DFT results

DD-PBE0 on HSE06 geometries gives S_Si in Si-I (charge +1, spin 1/2, about C3v symmetry, nucleus: Si with 3 Si at 2.35 Å and 1 S at 2.45 Å, with the most spin, mean of 3 alike) (remark: the isotropic part lacks core polarization) an A_iso(²⁹Si) of -24.1 MHz and an A_dip(²⁹Si) (A∥ = A_iso + 2A_dip) of -12.0 MHz.